Calculated properties

With r²SCAN on HSE06 geometries, we obtain for substitutional aluminum on the gallium site neighboring a fluorine interstitial in GaN (charge 0, spin 1/2, about Cs symmetry, nucleus: Ga with 4 N at 1.96 to 1.97 Å, 2.56 Å from the atom with the most spin) (remark: this charge is never the stable one) a ⁶⁹Ga quadrupole coupling constant of 4.15 MHz and a site spin magnetisation (Voronoi-cell integration) of -0.001 electrons.
Calculations on substitutional zinc on the gallium site neighboring a lithium interstitial in beta-Ga₂O₃ [C2/m, monoclinic] (charge +1, spin 1/2, on the Ga site with 4 O at a mean 1.84 Å, about C1 symmetry, nucleus: Ga with 4 O at 1.81 to 1.90 Å, 1.9 Å from the atom with the most spin) with PBEsol on HSE06 geometries yield a ⁶⁹Ga quadrupole coupling constant of 25.2 MHz and a site spin magnetisation (Voronoi-cell integration) of -0.002 electrons.